Simulation summary

r²SCAN gives an O vacancy with 2 N replacing 2 neighboring O near the a-SiO₂/a-InGaZnO₄ interface (model 2) (depth in a-InGaZnO₄ = 6.6 Å, relative to interface 1) (remark: one site in one model; a nearby site is lower; a lower state of another sort isn't counted; a lower structure may be missing; includes a wider rearrangement of the stack; an unsure charge correction; not checked against measurements) an E_pass (N₂ and O₂ molecular references, < 0 if exothermic) at EF = E_midgap of amorphous InGaZnO₄ of 4.34 eV.
r²SCAN predicts that an O vacancy with 2 neighboring O replaced by 2 N, near the a-Al₂O₃/a-InGaZnO₄ interface (depth in a-Al₂O₃ = 0.4 Å, relative to interface 2) (remark: one site in one model; includes a wider rearrangement of the stack; an unsure charge correction; a lower structure may be missing; a nearby site is lower; a lower state of another sort isn't counted; not checked against measurements) has an E_pass (N₂ and O₂ molecular references, < 0 if exothermic) at EF = E_midgap of amorphous InGaZnO₄ of 6.37 eV.
r²SCAN gives an O vacancy with 2 neighboring O replaced by 2 N, near the a-Al₂O₃/a-In₃GaZn₂O₈ interface (depth in a-In₃GaZn₂O₈ = 0.4 Å, relative to interface 1) (remark: one site in one model; a lower structure may be missing; an unsure charge correction; not checked against measurements) an E_pass (N₂ and O₂ molecular references, < 0 if exothermic) at EF = E_midgap of amorphous In₃GaZn₂O₈ of 7.97 eV.
r²SCAN predicts that an O vacancy with 2 neighboring O replaced by 2 N, near the a-HfO₂/a-In₂O₃ interface (depth in a-In₂O₃ = 1.3 Å, relative to interface 1) (remark: one site in one model; a nearby site is lower; a lower state of another sort isn't counted; a lower structure may be missing; not checked against measurements) has an E_pass (N₂ and O₂ molecular references, < 0 if exothermic) at EF = E_midgap of amorphous In₂O₃ of 8.20 eV.
r²SCAN gives an O vacancy with 2 neighboring O replaced by 2 N, near the a-Al₂O₃/a-InGaZn₄O₇ interface (depth in a-Al₂O₃ = 0.2 Å, relative to interface 1) (remark: one site in one model; a nearby site is lower; a lower state of another sort isn't counted; a lower structure may be missing; includes a wider rearrangement of the stack; not checked against measurements) an E_pass (N₂ and O₂ molecular references, < 0 if exothermic) at EF = E_midgap of amorphous InGaZn₄O₇ of 8.55 eV.